Simulation summary

Calculations on GaN (P63mc) with Ti on 6.25% of the Ga sites (2.7×10²¹ cm⁻³) (periodic array of neutral dopants, at the undoped r2SCAN lattice, site symmetry m, no spin-orbit coupling) with LAK on r2SCAN geometries (remark: not checked against measurements; another form is close in energy, and other methods may prefer it; dopant states pin the Fermi level, so the carrier count is an estimate) yield a magnetic moment per dopant atom of 0.95 μ_B, a local magnetization on Ti of 0.79 μ_B and a moment carried by the atoms neighbouring titanium of -0.04 μ_B.

Calculations on germanium (space group Fd-3m) with a substitutional vanadium concentration of 1.4×10²¹ atoms/cm³ (3.12 at.%) (periodic array of neutral dopants, at the undoped r2SCAN lattice, no spin-orbit coupling, conduction band edge taken at L) with LAK on r2SCAN geometries (remark: not checked against measurements) yield a magnetic moment per dopant atom of 2.22 μ_B, a local magnetization on V of 2.11 μ_B and a moment carried by the atoms neighbouring vanadium of -0.16 μ_B.

With LAK on r2SCAN geometries, we obtain for As-site-doped AlAs (F-43m) with 6.8×10²⁰ O atoms per cm³ (3.12% of that sublattice) (periodic array of neutral dopants, at the undoped r2SCAN lattice, site symmetry 3m, no spin-orbit coupling) (remark: not checked against measurements) a magnetic moment per dopant atom of 1 μ_B, a local magnetization on O of 0.06 μ_B and a moment carried by the atoms neighbouring oxygen of 0.18 μ_B.

Calculations on molybdenum-doped GeO2 in the rutile (P42/mnm) structure (Mo on 6.25% of Ge sites, 2.2×10²¹ Mo atoms per cm³) (periodic array of neutral dopants, at the undoped r2SCAN lattice, no spin-orbit coupling) with HSE06 on r2SCAN geometries (remark: not checked against measurements) yield a magnetic moment per dopant atom of 2 μ_B, a local magnetization on Mo of 1.68 μ_B and a moment carried by the atoms neighbouring molybdenum of 0.04 μ_B.

With LAK on r2SCAN geometries, we obtain for heavily Zn-doped 4H-SiC (P6_3mc) with 2.78% substitution on the Si sublattice (1.3×10²¹ cm⁻³) (periodic array of neutral dopants, site beside 4 C (hexagonal), at the undoped r2SCAN lattice, site symmetry 3m, no spin-orbit coupling) (remark: not checked against measurements; another form is close in energy, and other methods may prefer it) a magnetic moment per dopant atom of 1.97 μ_B, a local magnetization on Zn of 0.19 μ_B and a moment carried by the atoms neighbouring zinc of 0.69 μ_B.

Calculations on 3C-SiC (F-43m) with Mg on 3.12% of the Si sites (1.5×10²¹ cm⁻³) (periodic array of neutral dopants, at the undoped r2SCAN lattice, no spin-orbit coupling) with HSE06 on r2SCAN geometries (remark: not checked against measurements) yield a magnetic moment per dopant atom of 2 μ_B, a local magnetization on Mg of 0.05 μ_B and a moment carried by the atoms neighbouring magnesium of 0.73 μ_B.

With r2SCAN meta-GGA, we obtain for substitutionally Ti-doped Zn2SnO4 (P4122) (12.5% of Zn sites, 3.1×10²¹ cm⁻³) (periodic array of neutral dopants, site beside 6 O, at the undoped r2SCAN lattice, no spin-orbit coupling) (remark: not checked against measurements) a magnetic moment per dopant atom of 1.07 μ_B, a local magnetization on Ti of 0.91 μ_B and a moment carried by the atoms neighbouring titanium of -0.02 μ_B.

With r2SCAN+rVV10, we obtain for 2H-MoSe2 (space group P63/mmc) with Cl replacing 2.08% of the Se atoms (6.7×10²⁰ cm⁻³) (bulk layered crystal, periodic array of neutral dopants, at the undoped r2SCAN+rVV10 lattice, site symmetry 3m) (remark: not checked against measurements; another form is close in energy, and other methods may prefer it) a magnetic moment per dopant atom of 0.44 μ_B.

Calculations on MgZnO2 in space group Pmc2₁ doped to 2.6×10²¹ cm⁻³ with Nb on the Zn sublattice (12.5% of sites) (ordered alloy, periodic array of neutral dopants, at the undoped r2SCAN lattice, site symmetry m, no spin-orbit coupling) with TASK on r2SCAN geometries (remark: not checked against measurements; the host is distorted throughout the cell; another form is close in energy, and other methods may prefer it) yield a magnetic moment per dopant atom of 1 μ_B, a local magnetization on Nb of 0.84 μ_B and a moment carried by the atoms neighbouring niobium of -0.02 μ_B.

Calculations on 2H-MoTe2 (space group P63/mmc) with V replacing 2% of the Mo atoms (2.6×10²⁰ cm⁻³) (bulk layered crystal, periodic array of neutral dopants, at the undoped r2SCAN+rVV10 lattice, site symmetry -6m2) with r2SCAN+rVV10 (remark: not checked against measurements; the moment in the relaxation may come from a coarse k-mesh) yield a magnetic moment per dopant atom of 0.57 μ_B.

Calculations on Ga-doped diamond (Fd-3m) with [Ga] = 2.8×10²¹ cm⁻³ (1.56 at.% on C sites) (periodic array of neutral dopants, at the undoped r2SCAN lattice, no spin-orbit coupling) with HSE06 on r2SCAN geometries (remark: not checked against measurements; unreliable, as the coarse k-mesh may polarize the carriers falsely; its carriers are neither clearly free nor bound) yield a magnetic moment per dopant atom of 0.78 μ_B, a local magnetization on Ga of 0.12 μ_B and a moment carried by the atoms neighbouring gallium of 0.24 μ_B.

With HSE06 on r2SCAN geometries, we obtain for P-4m2 Si3Ge with 7.5×10²⁰ V atoms/cm³ occupying 2.08% of the Si positions (ordered alloy, periodic array of neutral dopants, site beside 2 Si and 2 Ge, at the undoped r2SCAN lattice, site symmetry mm2, no spin-orbit coupling) (remark: not checked against measurements; another form is close in energy, and other methods may prefer it) a magnetic moment per dopant atom of 1 μ_B, a local magnetization on V of 1.58 μ_B and a moment carried by the atoms neighbouring vanadium of -0.26 μ_B.